First-principles data

[DFT-r2SCAN] BaZnIn (C2/m): ΔEf = -0.41 eV/atom
[DFT-r2SCAN] Lu7Ru2Te2 (Imm2), (010) surface: E_surf = 0.73 J/m2